DFT results

[TASK] O vacancy near the amorphous HfO2/amorphous In3GaZn2O8 interface, site with 1 Hf and 3 In neighbors in amorphous In3GaZn2O8, 0.7 Å away from interface 2 (remark: one site in one model; a metastable level in HSE06; the glass itself may hold the carrier; the same calculation in HSE06 missed its lab check): +1/0 CTL referenced to the VBM of amorphous In3GaZn2O8 = 1.44 eV
[HSE] O vacancy near the amorphous Al2O3/amorphous In3GaZn2O8 interface, at a depth of 1.4 Å in amorphous In3GaZn2O8 from interface 2, with 1 Ga, 2 In and 1 Zn nearest neighbors (remark: one site in one model; one charge is only metastable; the glass itself may hold the carrier; not converged with the cell's size; a lower structure may be missing; this method missed its lab check): +2/+1 CTL referenced to the VBM of amorphous In3GaZn2O8 = 2.54 eV, separation between the amorphous In3GaZn2O8 conduction-band edge and the +2/+1 trap level, E_C − E_t = -0.28 eV, +2/+1 CTL referenced to the VBM of amorphous Al2O3 = 3.04 eV, separation between the amorphous Al2O3 conduction-band edge and the +2/+1 trap level, E_C − E_t = 2.39 eV